Task: estimate the PBEsol+U result for AgCrSSe (#160) (at p = 1.5 GPa).
Answer: maximum site-projected spin moment 3.152 μ_B

Task: estimate the rSCAN result for TaSn (#194).
Answer: density of states within about 0.2 eV of the Fermi energy 0.890 states/eV per atom

Q: What does PBEsol give for SrMgS2 (#166)?
A: The average volume per atom is 21.7 Å³/atom.

Task: estimate the r²SCAN result for ordered Na0.5Li0.5MgF3 (#38) (-2% biaxial strain parallel to (100)).
Answer: average volume per atom 9.9 Å³/atom

Task: estimate the SevenNet-l3i5 (machine-learned potential) result for Sr4As2O (#139).
Answer: lowest Γ-point phonon frequency excluding acoustic modes (imaginary reported as negative) -39.81 cm-1

Task: estimate the PBEsol result for ZrTi2N2O (#107).
Answer: K0 255 GPa

Q: What does Buckingham (force field) give for TiO2 (#154) ([1-100] axis strained uniaxially by +0.8%)?
A: The strain energy is 0.129 meV/atom and the applied uniaxial stress (σ > 0 for tension) is 0.246 GPa.

Q: What does SevenNet-l3i5 (machine-learned potential) give for alpha-PbO2-type GeO2 (#60)?
A: The total energy with respect to the P3221 structure is 46.42 meV/atom.